Simulation summary

cubic LiIr₂Al (Fm3̄m) was studied in DFT (PBE), where its volumetric mass density equals 13.37 g/cm3, its decomposition energy (negative if stable) equals 57 meV/atom, its E_coh per atom equals 5.46 eV atom⁻¹ and its DOS at the Fermi level equals 0.74 per eV per atom.

Within r2SCAN meta-GGA, monoclinic Na₃Sr₂IrO₆ (C2/m) is found to have a magnetic moment per atom of 0.00 Bohr magnetons per atom.

Within r²SCAN+U, with Eu²⁺ and U = 5 eV, trigonal Eu₂HIF₂ (P3̄m1) is found to have a bottom of the unoccupied 4f states (r2SCAN+U) of 11.6 eV and a highest filled 4f level in r2SCAN+U of 0.9 eV.

Within DFT (PBE), monoclinic K₃LuCl₆ (P2₁/c) is found to have a volume of 30.7 Å³ per atom.

Within r2SCAN meta-GGA, Cs2CoF6 (Fm-3m) is found to have a magnetic moment per atom of 0.11 Bohr magnetons per atom.

Within r2SCAN meta-GGA, cubic ordered Hf₀.₇₅Zr₀.₂₅C (Pm3̄m) is found to have a formation energy of -1.06 eV atom⁻¹.

trigonal SrAlGeH (P3̄m1) was studied in r²SCANh, where its formation energy equals -0.61 eV atom⁻¹.

Within HSE06 hybrid DFT, monoclinic Ca₂P₂S₆ (P2₁/c) is found to have a computed smallest direct band-gap energy E_g,dir of 4.26 eV.

Within r2SCAN meta-GGA, tetragonal Ba₂PtO₂ (I4/mmm) is found to have a formation energy of -2.18 eV atom⁻¹.

Within HSE06+D3, orthorhombic BeBr₂ (beryllium bromide) (Pmc2₁) is found to have a computed smallest direct band-gap energy E_g,dir of 5.94 eV, a volumetric mass density of 3.97 g/cm3 and a decomposition energy (negative if stable) of 15 meV/atom. In the lab, BeBr2 (orthorhombic, Ibam) shows a density of 3.465 g/cm³ (298 K).

trigonal LiMg₄GaO₆ (P3₁12) was studied in HSE06 hybrid DFT, where its volume equals 9.1 Å³ per atom.

Within r²SCAN+rVV10, Au3RhCl6 (C2/m) is found to have a volumetric mass density of 6.88 g/cm3, a decomposition energy (negative if stable) of 11 meV/atom and an E_coh per atom of 3.07 eV atom⁻¹.